When the gas-phase dissociation GeCl3(StBu) → GeCl2(StBu) + Cl is calculated with ωB97M-V//ωB97X-D3(BJ) (remark: not checked against measurements), the dissociation energy at 0 K is 3.78 eV.
We ran r2SCAN-D4//ωB97X-D3(BJ) on the gas-phase dissociation GaH2(OMe) → GaH2 + OCH3 (remark: not checked against measurements) and found that its dissociation energy at 0 K is 3.79 eV.
We ran ωB97M-V//ωB97X-D3(BJ) on HC₃N → NCC + CH (gas phase) (parent molecule: cyanoacetylene) (remark: not checked against measurements) and found that its dissociation energy at 0 K is 9.14 eV.
When the gas-phase dissociation BHMe → BMe + H is calculated with B2GP-PLYP-D3(BJ)//ωB97X-D3(BJ) (remark: not checked against measurements), the dissociation energy at 0 K is 3.21 eV.